iridium monosilicide (IrSi) in #62, vacancy-mediated migration of Zr, on Ir's site, paired with a vacancy of Ir, axes b < a < c | PBEsol on r2SCAN geometries (remark: not checked against measurements; activation energies built on it missed their lab check) | Em along [010] 2.63 eV | Em (3D), upper bound 3.30 eV | highest saddle-point energy for solute jumps, relative to the most stable solute–vacancy pair 2.63 eV
regular O atom (as a self-trapping site) near the interface of amorphous Al2O3 on amorphous InGa3Zn2O8, 5.8 Å into the amorphous InGa3Zn2O8 from interface 1, at a site bonded to 1 Ga + 2 In, Fermi level at the VBM of amorphous InGa3Zn2O8 | HSE06 (remark: one site in one model; not checked against measurements) | energy to form charge state 0 from the neutral as-built site 0.00 eV